{"formula": "gaseous CH2I", "case": "name: iodomethyl radical", "xc": "ωB97M-V without VV10//ωB97X-D3(BJ)", "remark": "not checked against measurements", "mean static electronic polarizability [Å³]": 7.16}